Calculated properties

- layered hexagonal (held flat) ZnO with Y on 8.33% of the cation sites and compensating vacancies on 4.17% of the cation sites, stress-free, one quasi-random Zn42Y4O48 cell: r²SCAN+rVV10 effective coordination number of Zn 4.3, average bond length of Zn 2.021 Å, effective coordination number of Y 4.6, average bond length of Y 2.179 Å, effective coordination number of O 4.2, average bond length of O 2.036 Å
- rock salt ZnO with Mn on 8.33% of the cation sites, stress-free, one quasi-random Zn44Mn4O48 cell: r²SCAN+rVV10 effective coordination number of Zn 6.0, average bond length of Zn 2.130 Å, effective coordination number of Mn 6.0, average bond length of Mn 2.175 Å, effective coordination number of O 6.0, average bond length of O 2.133 Å